First-principles data

According to HISS, a (010) surface slab of C3Si2W (thickness ≈ 14 Å, indices referred to the ordered cell) has a DOS near EF (about ±0.2 eV) of 0.182 states/eV per atom. According to hybrid DFT (HSE06), a two-dimensional crystal of GeMnSe4 (P2/m, #10) (1 layer thick) has a DOS near EF (about ±0.2 eV) of 0.086 states/eV per atom, an electron spin polarization in an energy window around EF of 36.24 % and a maximum local spin moment of 3.572 Bohr magnetons. At the DFT-PBEsol level, the (10-10) surface of HfCoAl (P-62m) (17.7 Å film) shows a DOS near EF (about ±0.2 eV) of 0.788 states/eV per atom. According to hybrid DFT (HSE06), an O8Ti3W(0 1 0) slab (Immm, #71) (9.8-Å-thick slab) has a DOS near EF (about ±0.2 eV) of 0.089 states/eV per atom, an electron spin polarization in an energy window around EF of 78.27 % and a maximum local spin moment of 0.569 Bohr magnetons.